{"compound": "monoclinic Au₂As₃", "space_group": "C2/m, monoclinic", "method": "PET-OMat-S (machine-learned potential)", "bulk modulus B [GPa]": 62}
{"compound": "monoclinic HgMgSeTe", "space_group": "Cm, monoclinic", "method": "DFT-r2SCAN", "calculated energy band gap [eV]": 0.67}